Crystal; Space group; Case; Method; Remark; Result
HfAgCuIn; F-43m; -; r2SCAN meta-GGA; -; "a-axis lattice constant 6.552 Å; mass per unit volume 10.98 g cm⁻³; average nearest-neighbor distance ⟨d_NN⟩ 2.837 Å; shortest nearest-neighbor distance 2.837 Å"
Ru2PtNiAl4; P4/mmm; (110) surface plane, 10.6 Å film; vdW-DF3-opt1; doubtful: it includes the strain energy of another functional's geometry; γ_surf 2.10 J m-2
Ca5MnSe6; C2/m; -; r2SCAN meta-GGA; -; "a-axis lattice constant 7.173 Å; lattice constant b 12.43 Å; lattice constant c 7.171 Å"
Fe2CoNi; R3m; (11-20) surface, 7.4 Å film; DFT-LDA; -; magnetization M 1.96 Bohr magnetons per atom